formula	space group	system	method	density of states N(E) averaged over approximately E_F ± 0.4 eV [states/eV per atom]
ordered Ta₁.₅Nb₀.₅Mo	I4/mmm	+1% biaxial strain in the (001) plane	DFT (LDA)	1.005